DFT results

orthorhombic Cs₂Pt₂NiSe₄ (Fmmm), neutral V_Cs, 36-atom cell, from the pure elements by r2SCAN+rVV10 (remark: doubtful: it includes the strain energy of another functional's geometry) → formation energy 3.2 eV
tetragonal Pd₆InSb (P4/mmm), neutral V_Pd (site 2 of 2), 32-atom cell, from the pure elements by rev-vdW-DF2 (remark: doubtful: it includes the strain energy of another functional's geometry) → formation energy 1.1 eV
monoclinic ordered LaHf₀.₅Zr₀.₅Pt (C2/c), neutral Pt_Hf, 24-atom cell, from the pure elements by r²SCAN → formation energy 0.2 eV
monoclinic ordered Ga₀.₈₇₅Al₀.₁₂₅P (Cm), neutral V_P (site 1 of 8), 32-atom cell, from the pure elements by PBEsol+D3(BJ) (remark: doubtful: it includes the strain energy of another functional's geometry) → formation energy 2.6 eV
tetragonal Ca₂AgCu₃Sn₄ (P4̄m2), neutral V_Ca, 30-atom cell, from the pure elements by r²SCAN (remark: doubtful) → formation energy 3.3 eV
rhombohedral Zn₇S₄Te₃ (R3m), neutral V_Zn (site 3 of 7), 42-atom cell, from the pure elements by MACE-MPA-0 (machine-learned potential) → formation energy 2.9 eV
trigonal Mg₂ZrPt₃ (P3̄m1), neutral V_Mg (site 1 of 3), 36-atom cell, from the pure elements by OFR2 (remark: doubtful: it includes the strain energy of another functional's geometry) → formation energy 2.9 eV
orthorhombic Ga₄NPAs₂ (Amm2), neutral As_Ga (next to 2 As and 2 P), 32-atom cell, from the pure elements by LDA (remark: doubtful: it includes the strain energy of another functional's geometry) → formation energy 1.2 eV